{"formula": "amorphous HfO₂ with 6.7 OH per 100 Å² of surface", "case": "tetrakis(dimethylamido)hafnium adsorbed on a full inhibitor layer of FC6H4NH2 (bound by FC6H4NH2 + OH* → C6H5NF* + H2O; 3.3 per nm²), less one molecule per cell,, 1.19 nm² cell", "xc": "transition-state theory on rev-vdW-DF2//r²SCAN+rVV10", "remark": "not checked against measurements; one patch of a glass that a learned potential made; with estimated vibrations", "Arrhenius E_a for molecular desorption at 250 °C [eV]": 0.81, "log10 of the molecular desorption rate constant in s⁻¹ at 150 °C": 9.5, "log10 of the molecular desorption rate constant in s⁻¹ at 250 °C": 11.3, "log10 of the molecular desorption rate constant in s⁻¹ at 350 °C": 12.6}
{"formula": "bare Cu(111) surface", "case": "reaction Ru(tmm)(CO)3 → Ru(tmm)(CO)2* + CO* (Ru(tmm)(CO)3 = tricarbonyl(trimethylenemethane)ruthenium) at a full inhibitor layer of p-toluidine (bound by toluidine → C7H8N* + ½ H2; 4.0 per nm²), 1.48 nm² cell, gas at 10 Pa", "xc": "transition-state theory on rev-vdW-DF2//r²SCAN+rVV10", "remark": "not checked against measurements; a surface atom is drawn up, over an unknown barrier; an unconfirmed saddle; the inhibitors move aside, over an unknown barrier; with estimated vibrations", "E_a(from adsorbed state, 250 °C) in the Arrhenius rate law [eV]": 1.99, "log10(k/s⁻¹) from the adsorbed state at 250 °C": -6.6, "log10(k_rev/s⁻¹) at 250 °C": 8.5, "log₁₀ of the forward reaction rate per surface site (s⁻¹) at 250 °C, back reaction ignored": -17.6}
{"formula": "bare Ru(0001)", "case": "reaction Hf(NMe2)4 → Hf(NMe2)3* + NMe2* (Hf(NMe2)4 = tetrakis(dimethylamido)hafnium) at a full inhibitor layer of butyltrihydroxysilane (bound by Si(nBu)(OH)3 → SiC4H11O3* + ½ H2; 5.1 per nm²), 1.57 nm² cell, gas at 10 Pa", "xc": "transition-state theory on r²SCAN+rVV10", "remark": "not checked against measurements; a surface atom is drawn up, over an unknown barrier; from a constrained structure, not a true saddle; includes a rearrangement of the surface; the inhibitors move aside, over an unknown barrier; with estimated vibrations", "base-10 logarithm of the Arrhenius A factor for reaction from the adsorbed precursor state in s⁻¹ at 250 °C": 8.6, "log10(k/s⁻¹) from the adsorbed state at 250 °C": -53.6}
{"formula": "bare W(110)", "case": "reaction WOCl4 → WOCl4* (between the inhibitors) at a full inhibitor layer of butanethiol (bound by BuSH → C4H9S* + ½ H2; 6.1 per nm²), less one molecule per cell,, 1.48 nm² cell, gas at 10 Pa", "xc": "transition-state theory on r²SCAN+rVV10", "remark": "not checked against measurements; a lower path may exist; from a constrained structure, not a true saddle; its electronic state is in doubt; the adsorbed precursor is ionized, so this holds only at about one per cell; the inhibitors move aside, over an unknown barrier; the reference layer relaxed to a lower form; the top may be a constrained point on the way into the layer; with estimated vibrations", "log10 of net reaction events per site per second at 250 °C, disregarding competing reactions": 4.1, "log10 of net reaction events per site per second at 400 °C, disregarding competing reactions": 4.0, "log10 of net reaction events per site per second at 550 °C, disregarding competing reactions": 3.8}
{"formula": "wurtzite CoO(0001) with 5.7 bridging OH per nm² (a model of cobalt's native oxide)", "case": "reaction Ru(tmm)(CO)3 → C7H5O3Ru* + H* (by C-H scission, and then H2O leaves to the gas; Ru(tmm)(CO)3 = tricarbonyl(trimethylenemethane)ruthenium) at a full inhibitor layer of aniline (bound by aniline + OH* → C6H6N* + H2O; 3.6 per nm²), less one molecule per cell,, 1.40 nm² cell, gas at 10 Pa", "xc": "transition-state theory on HSE06-D3(BJ)//r²SCAN+rVV10", "remark": "not checked against measurements; an unconfirmed saddle; other bonds change too; with estimated vibrations", "log10(k_rev/s⁻¹) at 250 °C": 12.0}
{"formula": "bare TiN(100)", "case": "reaction [C5H7N2]* + Ru(tmm)(CO)3 → [C5H7N2]Ru(tmm)(CO)2* + CO (Ru(tmm)(CO)3 = tricarbonyl(trimethylenemethane)ruthenium) at a full inhibitor layer of 1,3-dimethylimidazol-2-ylidene (bound by IMe → C5H7N2* + ½ H2; 3.4 per nm²), less one molecule per cell,, 1.78 nm² cell, gas at 10 Pa", "xc": "transition-state theory on optB88-vdW//r²SCAN+rVV10", "remark": "not checked against measurements; from a constrained structure, not a true saddle; the final products' energy is unknown; with estimated vibrations", "log10 of net reaction events per site per second at 150 °C, disregarding competing reactions": -36.7, "log10 of net reaction events per site per second at 250 °C, disregarding competing reactions": -30.2, "log10 of net reaction events per site per second at 350 °C, disregarding competing reactions": -25.7}
{"formula": "bare C54-TiSi2(001)", "case": "reaction [C5H4N]* + HfCl4 → Cl* + [C5H4N]HfCl3* at a full inhibitor layer of pyridine (bound by pyridine → C5H4N* + H*; 3.8 per nm²), less one molecule per cell,, 1.57 nm² cell, gas at 10 Pa", "xc": "transition-state theory on rev-vdW-DF2//r²SCAN+rVV10", "remark": "not checked against measurements; a lower path may exist; from a constrained structure, not a true saddle; the slab has a lower form; the top may be a constrained point on the way into the layer; with estimated vibrations", "log10(k/s⁻¹) from the adsorbed state at 250 °C": -6.0}
{"formula": "amorphous Al₂O₃ with 7.2 OH per 100 Å² of surface", "case": "reaction O-H* + InMe3 → O-InMe2* + CH4 (InMe3 = trimethylindium) at a full inhibitor layer of (dimethylamino)trimethylsilane (bound by SiMe3(NMe2) + H* → SiC3H9* + C2H7N; 2.7 per nm²), less one molecule per cell,, 1.11 nm² cell, gas at 10 Pa", "xc": "transition-state theory on optB88-vdW//r²SCAN+rVV10", "remark": "not checked against measurements; one patch of a glass that a learned potential made; the slab has a lower form; with estimated vibrations", "E_a(from adsorbed state, 250 °C) in the Arrhenius rate law [eV]": 0.83, "log10(k/s⁻¹) from the adsorbed state at 250 °C": 5.2, "log10(k_rev/s⁻¹) at 250 °C": -7.6, "Arrhenius activation energy for desorption of the gaseous product at 250 °C [eV]": 0.36, "log10 of the first-order rate constant for desorption of the gaseous product in s⁻¹ at 250 °C": 11.3, "log10 of the reactive uptake coefficient at 250 °C": -1.9}
{"formula": "amorphous SiO₂ with 4.1 OH per 100 Å² of surface", "case": "reaction O-H* + Ru(tmm)(CO)3 → O-Ru(CO)3(tmm·H)* (Ru(tmm)(CO)3 = tricarbonyl(trimethylenemethane)ruthenium) at a full inhibitor layer of benzoic acid (bound by PhCOOH + OH* → C7H5O2* + H2O; 3.4 per nm²), less one molecule per cell,, 1.45 nm² cell", "xc": "r²SCAN+rVV10", "remark": "not checked against measurements; one patch of a glass that a learned potential made; the slab has a lower form", "TS energy relative to separated reactants [eV]": 1.19, "E_TS − E_IS, with the adsorbed state as initial state (IS) [eV]": 2.01, "inhibitor-induced shift in transition-state energy (inhibited minus uninhibited surface, each at its best site) [eV]": 1.02, "energy of the adsorbed products relative to the separated reactants [eV]": 0.50}
{"formula": "disordered RuO2 layer on Ru(0001), with 3.8 OH per nm² (a model of ruthenium's native oxide), carrying the product of O-H* + MoOF4 → O-MoOF3* + HF", "case": "reaction MoOF3* + H2 → MoHF3(OH)*, 1.57 nm² cell", "xc": "r²SCAN+rVV10", "remark": "not checked against measurements; one patch of a glass that a learned potential made", "E_TS − E_IS, with the adsorbed state as initial state (IS) [eV]": 1.94, "TS energy relative to separated reactants [eV]": 1.82, "energy of the adsorbed products relative to the separated reactants [eV]": 0.98}
{"formula": "bare Mo(110) surface", "case": "MoO2Cl2 adsorbed on a full inhibitor layer of tris(dimethylamino)(methyl)silane (bound by SiMe(NMe2)3 → SiC5H15N2* + C2H6N*; 1.3 per nm²), less one molecule per cell,, 1.54 nm² cell, gas at 10 Pa", "xc": "transition-state theory on optB88-vdW//r²SCAN+rVV10", "remark": "not checked against measurements; with estimated vibrations", "log10(equilibrium coverage) of the molecularly adsorbed species at 400 °C, as a fraction of sites and with reactions neglected": 0.0}